tetragonal La3LuO4Bi4S8 (No. 107); mBEEF (remark: doubtful: it includes the strain energy of another functional's geometry); LuOBiS2–LaOBiS2 mixing energy (P4/nmm endmembers as reference) 4.981 meV/atom